Computed values

DFT (LDA) predicts that a Re$_{\mathrm{W}}$ center (site 1 of 2) in W$_{2}$MoVS$_{8}$ (Pmm2, No. 25) (site fraction 1/4) has a substitution energy E$_{sub}$ of 1.0 eV.

PET-OMAD-S (machine-learned potential) gives an Al$_{\mathrm{Sn}}$ center in stannite copper zinc tin sulfide (site fraction 1/4) a substitution energy E$_{sub}$ of -1.7 eV.

DFT-PBEsol predicts that a B$_{\mathrm{Si}}$ center (site 2 of 2) in α-silicon nitride (P31c, No. 159) (site fraction 1/12) (remark: doubtful: it includes the strain energy of another functional's geometry) has a substitution energy E$_{sub}$ of 2.7 eV.

DFT-PBE gives a N$_{\mathrm{O}}$ center (next to 1 Nb and 1 Ti) in Pb$_{2}$TiNbO$_{6}$ (P4/mmm, No. 123) (site fraction 1/18) (remark: doubtful: it includes the strain energy of another functional's geometry) a substitution energy E$_{sub}$ of 2.5 eV.

PBE+D3(BJ) gives As substituting for S in 2H-MoS2 (P63/mmc) (under +3.6% of biaxial strain in the (0001) plane, 1 in 16) a substitution energy E$_{sub}$ of 1.7 eV.

DFT-PBEsol predicts that a Cl$_{\mathrm{O}}$ center (site 1 of 2) in Cs$_{3}$TaO$_{8}$ (I-42m, No. 121) (site fraction 1/16) has a substitution energy E$_{sub}$ of -0.2 eV.

DFT-PBE predicts that Cl substituting for O (next to 2 Hf and 1 Sn) in HfSnO4 (Cmmm) (1 in 16) has a substitution energy E$_{sub}$ of 3.8 eV.

PW91 predicts that a Sc$_{\mathrm{Ca}}$ center in CaPbS$_{2}$ (R-3m, No. 166) (site fraction 1/7) (remark: doubtful: it includes the strain energy of another functional's geometry) has a substitution energy E$_{sub}$ of 1.4 eV.

DFT-PBEsol gives a Co$_{\mathrm{V}}$ center in VNbS$_{4}$ (P-6m2, No. 187) (site fraction 1/4) (remark: doubtful: it includes the strain energy of another functional's geometry) a substitution energy E$_{sub}$ of 1.8 eV.

DFT-r2SCAN gives a P$_{\mathrm{Se}}$ center in ordered MgSe$_{0.25}$Te$_{0.75}$ (P-4m2, No. 115) (site fraction 1/4) a substitution energy E$_{sub}$ of 2.8 eV.

PET-OMat-S (machine-learned potential) predicts that substitutional vanadium on the zirconium site in ordered Zr$_{0.25}$Ti$_{0.75}$N (Cmmm, No. 65) (site fraction 1/4) has a substitution energy E$_{sub}$ of 1.3 eV.

RPBE gives a S$_{\mathrm{N}}$ center (next to 6 Y) in Y$_{2}$Sc$_{2}$AlN$_{5}$ (R3m, No. 160) (site fraction 1/15) (remark: doubtful: it includes the strain energy of another functional's geometry) a substitution energy E$_{sub}$ of 1.0 eV.

r2SCAN+D3(BJ) predicts that a Mo$_{\mathrm{W}}$ center (next to 3 S and 3 Te) in ordered WSSe$_{0.5}$Te$_{0.5}$ (P3m1, No. 156) (site fraction 1/8) has a substitution energy E$_{sub}$ of -0.5 eV.

DFT-PBEsol predicts that a Pb$_{\mathrm{In}}$ center (site 3 of 3) in ordered InP$_{0.6}$As$_{0.4}$ (Cm, No. 8) (site fraction 1/15) has a substitution energy E$_{sub}$ of 1.3 eV.

PET-OMat-S (machine-learned potential) predicts that an Ag$_{\mathrm{Ru}}$ center in RuCuAl$_{4}$ (I422, No. 97) (site fraction 1/4) has a substitution energy E$_{sub}$ of 2.0 eV.

MACE-MPA-0+D3(BJ) (machine-learned potential) gives Se substituting for I in paraelectric SbSI (Pnma) (1 in 8) a substitution energy E$_{sub}$ of 1.2 eV.